DFT results

- Dy3NiAl3Ge2 [P-62m]: r2SCAN ρ(300 K) for 8 nm × 8 nm wire from r2SCAN 59.1 μΩ·cm
- A15 PtMo$_{3}$ [Pm-3n, cubic]: r2SCAN crystal density 12.95 g cm⁻³, E$_{compound}$ − E$_{competing}$ phases 70 meV atom⁻¹, cohesive energy (E$_{coh}$) 5.75 eV atom⁻¹, Fermi-level density of states 0.94 per eV per atom